Computed values

## Ba₃Ge₂Sb₂ [No. 71]
r2SCAN+rVV10 results
small-sphere absorption in water over the 400–700 nm range: 13 μm²/μm³
small-sphere absorption in water over the 700–1350 nm range: 6.9 μm²/μm³

## KCuSe₃ [No. 15]
r2SCAN+rVV10 results
small-sphere absorption in water over the 400–700 nm range: 18 μm²/μm³
small-sphere absorption in water over the 700–1350 nm range: 8.9 μm²/μm³

## Mg6Ir5In [Cmmm]
r2SCAN results
small-sphere absorption in water over the 400–700 nm range: 22 μm²/μm³
small-sphere absorption in water over the 700–1350 nm range: 3.9 μm²/μm³

## NiSb₃ [No. 204]
r2SCAN results
small-sphere absorption in water over the 400–700 nm range: 12 μm²/μm³
small-sphere absorption in water over the 700–1350 nm range: 3.7 μm²/μm³

## YZn3Si [I4mm]
r2SCAN results
small-sphere absorption in water over the 400–700 nm range: 12 μm²/μm³
small-sphere absorption in water over the 700–1350 nm range: 5.2 μm²/μm³

## Sc₂AuSi₂ [No. 12]
r2SCAN results
small-sphere absorption in water over the 400–700 nm range: 14 μm²/μm³
small-sphere absorption in water over the 700–1350 nm range: 6.8 μm²/μm³

## Sc₂WC₂ [No. 15]
r2SCAN results
small-sphere absorption in water over the 400–700 nm range: 17 μm²/μm³
small-sphere absorption in water over the 700–1350 nm range: 7.8 μm²/μm³

## Cu3Zn3Ga [Cmmm]
r2SCAN results
small-sphere absorption in water over the 400–700 nm range: 21 μm²/μm³
small-sphere absorption in water over the 700–1350 nm range: 1.3 μm²/μm³

## Cu₃AuAl₂ [No. 12]
r2SCAN results
small-sphere absorption in water over the 400–700 nm range: 16 μm²/μm³
small-sphere absorption in water over the 700–1350 nm range: 3.8 μm²/μm³

## ordered In₂.₅Ga₀.₅Sn [No. 55]
r2SCAN results
small-sphere absorption in water over the 400–700 nm range: 3.6 μm²/μm³
small-sphere absorption in water over the 700–1350 nm range: 0.92 μm²/μm³

## CaPt₂B [No. 180]
r2SCAN results
small-sphere absorption in water over the 400–700 nm range: 19 μm²/μm³
small-sphere absorption in water over the 700–1350 nm range: 6.0 μm²/μm³

## Pd₅Pt₃ [No. 166]
r2SCAN results
small-sphere absorption in water over the 400–700 nm range: 12 μm²/μm³
small-sphere absorption in water over the 700–1350 nm range: 2.1 μm²/μm³

## MgZnGa3 [P21/m]
r2SCAN results
small-sphere absorption in water over the 400–700 nm range: 5.5 μm²/μm³
small-sphere absorption in water over the 700–1350 nm range: 1.5 μm²/μm³

## ThWB4 [Cmmm]
r2SCAN results
small-sphere absorption in water over the 400–700 nm range: 11 μm²/μm³
small-sphere absorption in water over the 700–1350 nm range: 5.3 μm²/μm³

## Sr3PdIn3Ge2 [P-62m]
r2SCAN results
small-sphere absorption in water over the 400–700 nm range: 17 μm²/μm³
small-sphere absorption in water over the 700–1350 nm range: 4.6 μm²/μm³

## Ca3Ge5 [P-62m]
r2SCAN results
small-sphere absorption in water over the 400–700 nm range: 11 μm²/μm³
small-sphere absorption in water over the 700–1350 nm range: 7.7 μm²/μm³

## MoRh6Ir2 [C2/m]
r2SCAN results
small-sphere absorption in water over the 400–700 nm range: 6.7 μm²/μm³
small-sphere absorption in water over the 700–1350 nm range: 1.7 μm²/μm³

## LiAgF₅ [No. 82]
r2SCAN results
small-sphere absorption in water over the 400–700 nm range: 41 μm²/μm³
small-sphere absorption in water over the 700–1350 nm range: 1.2 μm²/μm³

## PrAuSb₂ [No. 129]
r2SCAN+rVV10 results
small-sphere absorption in water over the 400–700 nm range: 12 μm²/μm³
small-sphere absorption in water over the 700–1350 nm range: 5.2 μm²/μm³

## CrFeIr6 [P4/mmm]
r2SCAN results
small-sphere absorption in water over the 400–700 nm range: 7.6 μm²/μm³
small-sphere absorption in water over the 700–1350 nm range: 2.7 μm²/μm³

## La₂Pd₄AgGe₃ [No. 115]
r2SCAN results
small-sphere absorption in water over the 400–700 nm range: 23 μm²/μm³
small-sphere absorption in water over the 700–1350 nm range: 7.4 μm²/μm³

## Y₃Sn₅Bi₂ [No. 65]
r2SCAN+rVV10 results
small-sphere absorption in water over the 400–700 nm range: 13 μm²/μm³
small-sphere absorption in water over the 700–1350 nm range: 3.5 μm²/μm³

## Ir₂CuB [No. 63]
r2SCAN results
small-sphere absorption in water over the 400–700 nm range: 13 μm²/μm³
small-sphere absorption in water over the 700–1350 nm range: 5.7 μm²/μm³

## CaMg2In8 [C2/m]
r2SCAN results
small-sphere absorption in water over the 400–700 nm range: 6.1 μm²/μm³
small-sphere absorption in water over the 700–1350 nm range: 1.5 μm²/μm³

## SrMgNiGe₂ [No. 119]
r2SCAN results
small-sphere absorption in water over the 400–700 nm range: 18 μm²/μm³
small-sphere absorption in water over the 700–1350 nm range: 10 μm²/μm³

## Ni₂Pt₂Cu [No. 71]
r2SCAN results
small-sphere absorption in water over the 400–700 nm range: 15 μm²/μm³
small-sphere absorption in water over the 700–1350 nm range: 3.0 μm²/μm³

## Ni5InSb [P4/mmm]
r2SCAN results
small-sphere absorption in water over the 400–700 nm range: 23 μm²/μm³
small-sphere absorption in water over the 700–1350 nm range: 3.4 μm²/μm³

## Sc3Ag4Ge4 [Immm]
r2SCAN results
small-sphere absorption in water over the 400–700 nm range: 12 μm²/μm³
small-sphere absorption in water over the 700–1350 nm range: 4.8 μm²/μm³

## BaCuBi [No. 187]
r2SCAN+rVV10 results
small-sphere absorption in water over the 400–700 nm range: 13 μm²/μm³
small-sphere absorption in water over the 700–1350 nm range: 1.4 μm²/μm³

## Pd₃Bi₂Sb₂ [No. 12]
r2SCAN results
small-sphere absorption in water over the 400–700 nm range: 17 μm²/μm³
small-sphere absorption in water over the 700–1350 nm range: 3.7 μm²/μm³

## Hf₂Pd₂Au₂InAl [No. 115]
r2SCAN results
small-sphere absorption in water over the 400–700 nm range: 19 μm²/μm³
small-sphere absorption in water over the 700–1350 nm range: 6.1 μm²/μm³

## La₃FeBi [No. 160]
r2SCAN+rVV10 results
small-sphere absorption in water over the 400–700 nm range: 11 μm²/μm³
small-sphere absorption in water over the 700–1350 nm range: 6.6 μm²/μm³